Computed values

HfZrO4 (Pc), vacancy of O next to a vacancy of Zr, on the O site with 1 Hf + 2 Zr neighbours at a mean 2.11 Å, net spin 0 μB at charge -2 and 1 μB at charge -3
functional: hybrid DFT (HSE06)
remark: the host also self-traps holes; such energies were too low in their lab check
vertical emission energy for radiative capture of a hole by the defect in charge state -3: 3.86 eV